Computed values

PET-MAD-S 1.6 (machine-learned potential) gives C1 Ge1 Si6 (space group Amm2, no. 38) an atomic volume of 17.6 Å³/atom.
PBEsol predicts that B7 N4 P3 (space group I-4m2, no. 119) has an atomic volume of 8.1 Å³/atom.